DFT (r2SCAN) gives F diffusion along the coincidence interface of Ru(0001) with Si-terminated 3C-SiC(111) (4:3 supercell match, relative rotation 30°, with the strain (1.4% and 1.4%) applied to SiC) (remark: this method missed its lab check; an idealized interface; not relaxed in its magnetic state) an energy of the pair of substitutional F and a vacancy on Ru sites above the most stable state of F there of 0.69 eV.